Computed values

An O atom (bonded to 3 In; 3.03 Å from the defect) at an O vacancy holding one H (charge +1; as H on metal; the missing O was bonded to 2 Ga and 1 Zn; nearest metals Ga at 1.7 Å, Zn at 2.1 Å, Ga at 2.8 Å, Zn at 2.9 Å and In at 3.4 Å) in amorphous phase of In-Ga-Zn-O with 2:1:2 cation stoichiometry was studied in DFT-r2SCAN (remark: not checked against measurements; a learned potential made the glass; includes a lasting rearrangement of the glass; without the cell's charged background, about 0.2 eV higher per unit of positive charge; with the core hole its sign may differ), where its initial-state O 1s binding energy relative to the average for oxygen in the defect-free film equals -0.13 eV and its initial-state contribution to the O 1s binding energy shift, referenced to the same atom with no defect present equals 0.36 eV. Within DFT-r2SCAN, an O atom (bonded to 1 In, 1 Ga and 1 Zn; 3.45 Å from the defect) at an O vacancy holding one H (charge -1; as H on metal; the missing O was bonded to 2 In, 1 Ga and 1 Zn; nearest metals In at 1.8 Å, In at 2.2 Å, Ga at 2.4 Å, Zn at 2.8 Å and Zn at 3.4 Å) in amorphous phase of In-Ga-Zn-O with 2:1:3 cation stoichiometry (remark: not checked against measurements; a learned potential made the glass; it may ionize in a larger cell; metals trap two of the electrons, and in HSE06 such forms are almost never as stable as charge +1; includes a lasting rearrangement of the glass; without the cell's charged background, about 0.2 eV higher per unit of positive charge; with the core hole its sign may differ) is found to have an initial-state O 1s binding energy relative to the average for oxygen in the defect-free film of -0.14 eV and an initial-state contribution to the O 1s binding energy shift, referenced to the same atom with no defect present of 0.07 eV. An O atom (bonded to 2 Ga and 1 Zn; 3.70 Å from the defect) at interstitial H (charge -1; as a hydroxyl; nearest metals Ga at 2.3 Å, Zn at 2.5 Å, Ga at 2.5 Å, Ga at 2.8 Å and Zn at 3.0 Å) in amorphous phase of In-Ga-Zn-O with 1:1:2 cation stoichiometry was studied in DFT-r2SCAN (remark: not checked against measurements; a learned potential made the glass; metals trap two of the electrons, and in HSE06 such forms are almost never as stable as charge +1; includes a lasting rearrangement of the glass; without the cell's charged background, about 0.2 eV higher per unit of positive charge; with the core hole its sign may differ), where its initial-state O 1s binding energy relative to the average for oxygen in the defect-free film equals -0.40 eV and its initial-state contribution to the O 1s binding energy shift, referenced to the same atom with no defect present equals -0.48 eV. An O atom (bonded to 3 Ga; 3.83 Å from the defect) at an O vacancy holding one H (charge -1; as H on metal; the missing O was bonded to 1 In and 2 Ga; nearest metals Ga at 2.0 Å, Ga at 2.2 Å, In at 2.3 Å, In at 2.8 Å and In at 3.5 Å) in In-Ga-O in the amorphous phase (In:Ga at. ratio 1:1) was studied in DFT-r2SCAN (remark: not checked against measurements; a learned potential made the glass; metals trap two of the electrons, and in HSE06 such forms are almost never as stable as charge +1; includes a lasting rearrangement of the glass; without the cell's charged background, about 0.2 eV higher per unit of positive charge; with the core hole its sign may differ), where its initial-state O 1s binding energy relative to the average for oxygen in the defect-free film equals -0.23 eV and its initial-state contribution to the O 1s binding energy shift, referenced to the same atom with no defect present equals -0.04 eV. Within DFT-r2SCAN, an O atom (bonded to 2 In and 2 Ga; 3.37 Å from the defect) at an O vacancy with one H 3.2 Å away (charge -1; as H on metal; the missing O was bonded to 3 Ga; the metals nearest to the vacant site are Ga at 1.6 Å, In at 1.8 Å, Ga at 2.1 Å, Ga at 3.1 Å and Ga at 3.4 Å) in amorphous In-Ga oxide (In:Ga = 1:5) (remark: not checked against measurements; a learned potential made the glass; metals trap two of the electrons, and in HSE06 such forms are almost never as stable as charge +1; without the cell's charged background, about 0.2 eV higher per unit of positive charge; with the core hole its sign may differ) is found to have an initial-state O 1s binding energy relative to the average for oxygen in the defect-free film of -0.24 eV and an initial-state contribution to the O 1s binding energy shift, referenced to the same atom with no defect present of -0.32 eV. An O atom (bonded to 2 Ga and 1 Zn; 2.32 Å from the defect) at interstitial H (charge -1; as a hydroxyl; nearest metals Ga at 2.3 Å, Zn at 2.4 Å, Ga at 2.6 Å, Ga at 2.7 Å and Zn at 2.8 Å) in amorphous Ga-Zn oxide (Ga:Zn = 1:2) was studied in DFT-r2SCAN (remark: not checked against measurements; a learned potential made the glass; it may ionize in a larger cell; metals trap two of the electrons, and in HSE06 such forms are almost never as stable as charge +1; without the cell's charged background, about 0.2 eV higher per unit of positive charge; with the core hole its sign may differ), where its initial-state O 1s binding energy relative to the average for oxygen in the defect-free film equals 0.09 eV and its initial-state contribution to the O 1s binding energy shift, referenced to the same atom with no defect present equals 0.18 eV. Within DFT-r2SCAN, an O atom (bonded to 3 Ga; 3.81 Å from the defect) at interstitial H (charge -1; as a hydroxyl; nearest metals Ga at 2.4 Å, Ga at 2.5 Å, Ga at 2.9 Å, Ga at 3.0 Å and Ga at 3.2 Å) in Ga-Zn-O in the amorphous phase (Ga:Zn at. ratio 5:1) (remark: not checked against measurements; a learned potential made the glass; metals trap two of the electrons; includes a lasting rearrangement of the glass; without the cell's charged background, about 0.2 eV higher per unit of positive charge; with the core hole its sign may differ) is found to have an initial-state O 1s binding energy relative to the average for oxygen in the defect-free film of -0.15 eV and an initial-state contribution to the O 1s binding energy shift, referenced to the same atom with no defect present of -0.05 eV. Within DFT-r2SCAN, an O atom (neighbours In at 2.06 Å (which has 5 O), Zn at 2.07 Å (4 O), In at 2.22 Å (6 O), In at 2.26 Å (5 O); 2.63 Å from the defect) at interstitial H (charge -1; as H on metal; nearest metals In at 1.8 Å, In at 2.3 Å, In at 2.5 Å, In at 3.1 Å and In at 3.1 Å) in In-Zn-O in the amorphous phase (In:Zn at. ratio 5:1) (remark: not checked against measurements; a learned potential made the glass; usually not the lowest form at this charge; includes a lasting rearrangement of the glass; without the cell's charged background, about 0.2 eV higher per unit of positive charge; with the core hole its sign may differ) is found to have an initial-state O 1s binding energy relative to the average for oxygen in the defect-free film of -0.06 eV and an initial-state contribution to the O 1s binding energy shift, referenced to the same atom with no defect present of -0.30 eV.